Formula & Symmetry & System & Method & Computed band gap [eV] \\
\hline
AgVF6 & C2/m, no. 12 & (100) surface, 11.8 Å thick layer & HSE06 & 2.1 \\
Sr3CaAu2O4Cl2 & Pm, no. 6 & - & r2SCAN & 3.0 \\